Crystal	Space group	measured	Theory	Remark	Result
hexagonal BeO(10-10)/trigonal Mg3Sb2(0001) interface, fit 2	-	-	r²SCAN+rVV10 with HSE06 band edges	-	ΔEv (BeO relative to Mg3Sb2) -4.94 eV; ΔEc (BeO relative to Mg3Sb2) 4.14 eV
cubic GaP(110)/wurtzite-derived Zn2PN3(100) interface	-	-	r²SCAN+rVV10 with HSE06 band edges	-	ΔEv (GaP relative to Zn2PN3) 1.11 eV; ΔEc (GaP relative to Zn2PN3) -0.888 eV
tetragonal CdAs2(110)/tetragonal Sr3SiO5(110) interface	-	-	r²SCAN+rVV10 with HSE06 band edges	-	ΔEv (CdAs2 relative to Sr3SiO5) 1.28 eV; ΔEc (CdAs2 relative to Sr3SiO5) -3.42 eV
Pnma NdGaO3(110) on P63mc GaN(10-10)	-	-	r²SCAN+rVV10 with HSE06 band edges	4f levels left out	ΔEv (NdGaO3 relative to GaN) -1.47 eV; ΔEc (NdGaO3 relative to GaN) 1.01 eV
Si/Ge interface, coherently strained to (110)-oriented Si0.95Ge0.05	-	the interface of Si with Ge: conduction band offset 0.15 eV (in size, n-N heterojunction, current-voltage), valence band offset 0.83 eV (Ge's edge is the higher, (100) face, pseudomorphic, strained Ge on Si substrate, X-ray photoelectron spectroscopy)	HSE06+SOC	-	ΔEc (Ge relative to Si) 0.188 eV; ΔEv (Si relative to Ge) -1.07 eV; calculated band gap Eg of Si 1.11 eV; calculated band gap Eg of Ge 0.229 eV
cubic HfRu(110) on cubic C(110), fit 3	-	-	r²SCAN+rVV10	this method failed a lab check: work of separation	ideal work of separation (W_sep) 5.17 J m⁻²
D0a Cu3Al(001) on cubic BaTe(100)	-	-	r²SCAN+rVV10	-	shortest distance across the interface 2.77 Å; dipole-induced potential shift at the interface 1.55 eV
tetragonal Mn4Fe3B4	P-4m2	-	r²SCAN	-	largest site-resolved magnetic moment 2.72 Bohr magnetons; saturation magnetisation μ_0M_s 1.83 T; magnitude of the spin polarisation of the Fermi-level density of states 17 %; E(lowest non-FM order) − E(FM) 13 meV per magnetic atom
orthorhombic ZrCoSi	Pnma	-	r²SCAN	-	exothermicity of the reaction with Mg(s) 0.00 eV per Mg atom; weight gain in the first step of magnesium uptake 0.0 %
Im-3m Ta(100) on R-3c InF3(11-20)	-	-	r²SCAN+rVV10 with HSE06 band edges	this method failed a lab check: a barrier's change between two metals on one substrate	barrier height ΦBn 0.811 eV; barrier height ΦBp 5.63 eV
γ-Li3PO4(100) on hexagonal AlN(10-10)	-	-	r²SCAN+rVV10	-	ideal work of separation (W_sep) 2.32 J m⁻²; shortest distance across the interface 1.90 Å; dipole-induced potential shift at the interface -2.48 eV
orthorhombic Zr3P	Pnma	-	r²SCAN	-	G 61 GPa; modulus of elasticity in tension 157 GPa